We ran DFT (r2SCAN) on CaIrVO6 (space group C2/c) and found that its b-axis electron effective mass is 3.7 m_e, its electron effective mass at 15° from c* is 7.2 m_e and its electron effective mass at 15° from the a axis is 10 m_e.
When Sr15Pd5O24 (space group C2) is calculated with DFT (r2SCAN), the electron effective mass along a is 3.3 m_e.